Calculated properties

When InGaAl₂N₄ (space group Cm, no. 8) is calculated with MACE-MPA-0 (machine-learned potential), the heat of formation is -0.8 eV/atom. When PbSiCl₆ (space group P312, no. 149) is calculated with PBE+D3(BJ), the heat of formation is -1.2 eV/atom. When In₂AlSb₃ (space group C222, no. 21) is calculated with DFT-PBEsol, the heat of formation is -0.1 eV/atom. When Zr₄As₅P₃ (space group Pm, no. 6) is calculated with PET-OMAD-S (machine-learned potential), the heat of formation is -1.0 eV/atom. We ran LAK on MoSeTe (space group P6₃mc, no. 186) (remark: doubtful: it includes the strain energy of another functional's geometry) and found that its heat of formation is -0.4 eV/atom. When W₂NbC₃ (space group P3̄m1, no. 164) is calculated with r2SCAN+D3(BJ), the heat of formation is -0.1 eV/atom. When Hg₂ZnTe₃ (space group C2, no. 5) is calculated with DFT-PBE, the heat of formation is -0.2 eV/atom. We ran DFT (r2SCAN) on Y₃Sc₄N₇ (space group Cm, no. 8) and found that its heat of formation is -2.1 eV/atom. When PbSnBr₄ (space group P4/nmm, no. 129) is calculated with DFT-PBE (remark: doubtful: it includes the strain energy of another functional's geometry), the heat of formation is -0.8 eV/atom. We ran PET-MAD-S 1.6 (machine-learned potential) on PbSiGe₂ (space group P3m1, no. 156) and found that its heat of formation is 0.3 eV/atom. When VPdSi (space group P6̄2m, no. 189) is calculated with vdW-DF-C09 (remark: not the ground state; doubtful: it includes the strain energy of another functional's geometry), the heat of formation is -0.5 eV/atom. We ran DFT (LDA) on In₂GaPAs₂ (space group I4̄m2, no. 119) and found that its heat of formation is -0.2 eV/atom.